- Ta2MoSi6 (C222, no. 21): SCAN DOS within ~0.2 eV of EF 0.295 states/eV per atom
- ordered Si0.5Ge0.5 (P3m1, no. 156), [0001] axis strained uniaxially by +2%: r²SCAN E(ε) − E(0) 4.657 meV/atom, σ (uniaxial, tension positive) 3.378 GPa
- As4P3I3, sheet, +4% biaxial strain in its plane: PBEsol+D3 (remark: doubtful) IP 5.48 eV
- VTaC2 (R-3m, no. 166), (10-10) biaxial strain, ε = +3%: PET-OMAD-S (machine-learned potential) mean atomic volume 10.3 Å3/atom
- AlBN2 (P-4m2), +2% biaxial strain in the (110) plane: GW (G0W0@PBE) computed minimum direct energy gap 4.425 eV
- ordered Ge0.25Si0.75O2 (C2, no. 5), [010] axis strained uniaxially by -1.5%: PBEsol computed minimum direct energy gap 4.774 eV
- Sc3Fe2Si3 (Cmcm, no. 63), +3.38% [100]/[010] shear strain: LDA ⟨dNN⟩ 2.419 Å, distance from silicon to the closest atom in its first coordination shell 2.211 Å, longest Si bond length in the first coordination shell 3.021 Å
- Fe6SnGeC2 (P4/mmm): PBEsol mean atomic volume 10.5 Å3/atom
- SiPb (Fm-3m): RPBE density of states at the Fermi level 0.611 states/eV per atom, ⟨vF⟩ 13.03 10⁵ m/s
- ZnMn2Se4 (Fd-3m, no. 227): LDA net magnetization 1.06 μB/atom
- Pb2ZrTiO6 (P4/mmm), at 5 GPa: PBEsol (remark: doubtful) average electron effective mass 0.72 m_0
- ordered Hf0.75Zr0.25O2 (P-4m2, no. 115): r²SCAN (remark: doubtful) harmonic mean of the directional hole effective masses 1.237 m_0
- Ti (Fm-3m): GFN1-xTB (tight binding) bulk modulus K 153 GPa; vs observed: Ti (phase not stated): bulk modulus = 109.5 GPa (80 K)
- α-Sn (Fd-3m, no. 227): r²SCAN Poisson's ratio (Voigt–Reuss–Hill average) 0.255, empirical-model Hv 3.860 GPa, vL (polycrystal) 3.723 km/s, polycrystalline transverse sound velocity 2.136 km/s, Debye temperature from elastic constants 215.6 K; vs observed: Debye temperature = 210 K (gray, calorimetric, low-temperature limit); Sn (I41/amd): Poisson's ratio = 0.33 (293 K, annealed), longitudinal speed of sound = 3300 m/s (293 K), transverse speed of sound = 1670 m/s (298 K, rolled); Sn (bct, I41/amd): Vickers hardness = 5 kgf/mm², or 0.049 GPa (annealed)
- MoSeTe (P-6m2, no. 187), (0001) biaxial strain, ε = +1%: PBE+D3(BJ) min. optical phonon freq. at Γ (imag. as negative) 30.75 cm^-1
- MnMoO4 (Cmmm, no. 65), (010) biaxial strain, ε = +1%: LDA longest Mo bond length in the first coordination shell 1.980 Å, perpendicular strain ε⊥ along the (010) normal -0.399 %